compound	space group	method	formation enthalpy [eV atom⁻¹]
CaBi<sub>2</sub>S<sub>4</sub>	#166	LDA	-1.12
TiCoCuAl	F-43m	revTPSS	-0.41